{"formula": "tetragonal YGaN2", "sg": "P-4m2", "xc": "PET-MAD-S 1.6 (machine-learned potential)", "bulk modulus K [GPa]": 140}
{"formula": "cubic TiNi2Al", "sg": "Fm-3m", "xc": "PET-OMAD-S (machine-learned potential)", "bulk modulus K [GPa]": 164}
{"formula": "B2AsN", "sg": "P-4m2", "xc": "DFT (PBEsol)", "bulk modulus K [GPa]": 206}
{"formula": "trigonal Hf3WAl2C2", "sg": "P3m1", "xc": "PET-MAD-S 1.6 (machine-learned potential)", "bulk modulus K [GPa]": 149}
{"formula": "trigonal InAlNSb", "sg": "P3m1", "xc": "DFT (PBEsol)", "bulk modulus K [GPa]": 71}
{"formula": "cubic BeHg3Te4", "sg": "P-43m", "xc": "PET-OMAD-S (machine-learned potential)", "bulk modulus K [GPa]": 47}
{"formula": "tetragonal TiW2Al", "sg": "P4/mmm", "xc": "PET-OMAD-S (machine-learned potential)", "bulk modulus K [GPa]": 182}
{"formula": "tetragonal HfRuPtSi2", "sg": "I-4m2", "xc": "DFT (r2SCAN)", "bulk modulus K [GPa]": 213}